* Zr2TaVGe2 in No. 71: optB88-vdW density of states within about 0.2 eV of the Fermi level 0.545 states/eV per atom
* Ta3NbW2Ru2 in No. 25: r²SCAN formation energy -0.30 eV/atom